Computed values

[r²SCAN molecular dynamics] Si(100)-(2×1), with one Br on each dimer atom, one impact of a neutral 5 eV Cl atom, incident along the normal, on a line that passes 0.93 Å from Br 2.1 Å above the top and 0.70 Å from Si at the top, slab at 0 K, depths below the host's highest atom, negative above it (remark: one trajectory, not a mean): distance from the projectile to the nearest atom at 1.3 fs = 3.89 Å, distance from the projectile to the nearest atom at 13 fs = 3.29 Å, distance from the projectile to the nearest atom at 24.7 fs = 2.69 Å, distance from the projectile to the nearest atom at 36.6 fs = 2.12 Å, distance from the projectile to the nearest atom at 47.3 fs = 1.87 Å, distance from the projectile to the nearest atom at 56.3 fs = 2.04 Å
[r²SCAN molecular dynamics] bare Ru(0001), one impact of a neutral 5 eV H atom, incident along the normal, on a line that passes 0.77 Å from Ru at the top and 1.30 Å from Ru 2.0 Å below the top, slab at 0 K, depths below the host's highest atom, negative above it (remark: one trajectory, not a mean; leaves out the loss to the electrons, which may be larger): distance from the projectile to the nearest atom at 0.3 fs = 2.82 Å, distance from the projectile to the nearest atom at 2.1 fs = 2.21 Å, distance from the projectile to the nearest atom at 3.8 fs = 1.63 Å, distance from the projectile to the nearest atom at 6 fs = 1.11 Å, distance from the projectile to the nearest atom at 8.1 fs = 1.56 Å, distance from the projectile to the nearest atom at 9.8 fs = 1.42 Å
[r²SCAN molecular dynamics] bare W(100), one impact of a neutral 25 eV He atom, incident along the normal, on a line that passes 1.63 Å from W at the top and 1.06 Å from W 1.5 Å below the top, slab at 0 K, depths below the host's highest atom, negative above it (remark: one trajectory, not a mean): distance from the projectile to the nearest atom at 0.4 fs = 3.52 Å, distance from the projectile to the nearest atom at 2.3 fs = 2.96 Å, distance from the projectile to the nearest atom at 4.1 fs = 2.45 Å, distance from the projectile to the nearest atom at 6 fs = 2.01 Å, distance from the projectile to the nearest atom at 8 fs = 1.71 Å, distance from the projectile to the nearest atom at 10 fs = 1.66 Å
[r²SCAN molecular dynamics] α-quartz SiO2(0001) with 9.7 geminal silanols per nm² after substituting Cl for 6.3 OH per nm², one impact of a neutral 50 eV Ar atom, incident along the normal, aimed at a point 0.1 Å from the highest Si atom, on a line that passes 1.97 Å from Cl 2.7 Å above the top and 1.32 Å from H 1.7 Å above the top, slab at 0 K, depths below the host's highest atom, negative above it (remark: one trajectory, not a mean): distance from the projectile to the nearest atom at 0.8 fs = 3.69 Å, distance from the projectile to the nearest atom at 5 fs = 3.16 Å, distance from the projectile to the nearest atom at 9.2 fs = 2.68 Å, distance from the projectile to the nearest atom at 13.4 fs = 2.31 Å, distance from the projectile to the nearest atom at 17.7 fs = 2.06 Å, distance from the projectile to the nearest atom at 22.1 fs = 1.87 Å
[r²SCAN molecular dynamics] restructured model of amorphous Si3N4 containing NH2 and NH, one impact of a neutral 25 eV He atom, incident along the normal, on a line that passes 1.12 Å from N 4.2 Å below the top and 0.41 Å from Si 5.2 Å below the top, slab at 0 K, depths below the host's highest atom, negative above it (remark: the pseudopotentials make the closest collision's repulsion too low; one trajectory, not a mean; a learned potential made the glass): distance from the projectile to the nearest atom at 54.3 fs = 3.04 Å
[r²SCAN molecular dynamics] bare Mo(110), one impact of a neutral 50 eV Ar atom, incident along the normal, on a line that passes 1.56 Å from Mo at the top and 1.68 Å from Mo at the top, slab at 0 K, depths below the host's highest atom, negative above it (remark: one trajectory, not a mean): distance from the projectile to the nearest atom at 27.9 fs = 1.74 Å, distance from the projectile to the nearest atom at 34.2 fs = 1.64 Å, distance from the projectile to the nearest atom at 38.5 fs = 1.46 Å, distance from the projectile to the nearest atom at 48.8 fs = 2.31 Å, distance from the projectile to the nearest atom at 75.6 fs = 2.43 Å, distance from the projectile to the nearest atom at 111.1 fs = 3.50 Å
[r²SCAN molecular dynamics] free monolayer of h-BN, one impact of a neutral 5 eV H atom, incident along the normal, aimed at a point 0.1 Å from the highest B atom, on a line that passes 0.10 Å from B at the top and 1.38 Å from N at the top, slab at 0 K, depths below the host's highest atom, negative above it (remark: one trajectory, not a mean): distance from the projectile to the nearest atom at 12.7 fs = 2.17 Å, distance from the projectile to the nearest atom at 14.9 fs = 2.85 Å
[r²SCAN molecular dynamics] bare Cu(111), one impact of a neutral 5 eV O atom, incident along the normal, on a line that passes 0.71 Å from Cu at the top and 1.90 Å from Cu at the top, slab at 0 K, depths below the host's highest atom, negative above it (remark: one trajectory, not a mean): distance from the projectile to the nearest atom at 1.2 fs = 2.90 Å, distance from the projectile to the nearest atom at 9 fs = 2.28 Å, distance from the projectile to the nearest atom at 15.8 fs = 1.67 Å, distance from the projectile to the nearest atom at 22.2 fs = 1.32 Å, distance from the projectile to the nearest atom at 24.7 fs = 1.44 Å, distance from the projectile to the nearest atom at 32.5 fs = 1.66 Å
[r²SCAN molecular dynamics] single-layer WSe2, one impact of a neutral 25 eV Ar atom, incident along the normal, aimed at a point 0.1 Å from the middle of the widest gap between the top atoms, on a line that passes 1.81 Å from Se at the top and 1.94 Å from Se at the top, slab at 0 K, depths below the host's highest atom, negative above it (remark: one trajectory, not a mean): distance from the projectile to the nearest atom at 1.2 fs = 3.87 Å, distance from the projectile to the nearest atom at 7.1 fs = 3.31 Å, distance from the projectile to the nearest atom at 13.1 fs = 2.79 Å, distance from the projectile to the nearest atom at 19.2 fs = 2.35 Å, distance from the projectile to the nearest atom at 26.1 fs = 2.05 Å, distance from the projectile to the nearest atom at 27.7 fs = 2.02 Å
[r²SCAN molecular dynamics] bare (111) face of Pt, one impact of a neutral 4 eV Xe atom, incident at 45° from the normal, on a line that passes 0.89 Å from Pt at the top and 1.11 Å from Pt at the top, slab at 0 K, depths below the host's highest atom, negative above it (remark: one trajectory, not a mean): distance from the projectile to the nearest atom at 1.3 fs = 4.44 Å, distance from the projectile to the nearest atom at 27.2 fs = 3.98 Å, distance from the projectile to the nearest atom at 53.6 fs = 3.55 Å, distance from the projectile to the nearest atom at 80.1 fs = 3.21 Å, distance from the projectile to the nearest atom at 107.2 fs = 2.85 Å, distance from the projectile to the nearest atom at 136.4 fs = 2.33 Å
[r²SCAN molecular dynamics] rearranged form of amorphous Al2O3 with F, one impact of a neutral 35 eV Ar atom, incident along the normal, aimed at a point 0.1 Å from the middle of the widest gap between the top atoms, on a line that passes 0.39 Å from Al 1.4 Å below the top and 1.55 Å from O 0.9 Å below the top, slab at 0 K, depths below the host's highest atom, negative above it (remark: one trajectory, not a mean; a learned potential made the glass): distance from the projectile to the nearest atom at 1 fs = 3.70 Å, distance from the projectile to the nearest atom at 6 fs = 3.13 Å, distance from the projectile to the nearest atom at 11 fs = 2.57 Å, distance from the projectile to the nearest atom at 16 fs = 1.94 Å, distance from the projectile to the nearest atom at 22.4 fs = 1.44 Å, distance from the projectile to the nearest atom at 43.4 fs = 2.41 Å